Calculated properties

crystal	symmetry	system	method	remark	result
CoSi2	Fm-3m	Sb on Si's site, rich limits set by the pure elements or spontaneous vacancies, ignoring other compounds	RPBE on r2SCAN geometries	not checked against measurements	solution energy (Co-rich, Sb from bulk Sb) 1.05 eV; solution energy (Si-rich, Sb from bulk Sb) 1.67 eV
dinickel silicide (Ni₂Si)	Pnma, #62	Hf_{Si} center, chemical-potential range limited by precipitation of the pure elements or by vacancies forming spontaneously, without other compounds as competing phases	r²SCAN	not checked against measurements	solution energy (Ni-rich, Hf from bulk Hf) -0.55 eV; solution energy (Si-rich, Hf from bulk Hf) 1.03 eV